First-principles data

Crystal  Symmetry  Functional  Formation enthalpy [eV/atom]
rubidium neptunium vanadium sulfide (Rb3Np2VS6)  C2/m, #12  r2SCAN+rVV10  -1.71
lanthanum yttrium carbide (La4YC10)  Fmmm, #69  DFT (r2SCAN)  -0.31
intermetallic La12Zn5Sn  Immm, #71  DFT (r2SCAN)  -0.27
CuCaP4O12  C2/c, #15  r2SCAN+U  -2.44
Zr2CuSb  P21/m  DFT (r2SCAN)  -0.56
AgAu3S2  R-3m  r2SCAN+rVV10  -0.06
intermetallic Sr6MgGa2  Immm, #71  DFT (r2SCAN)  -0.22
cesium manganese indium bromide (CsMn2InBr6)  C2/c, #15  r2SCAN+U+rVV10  -1.26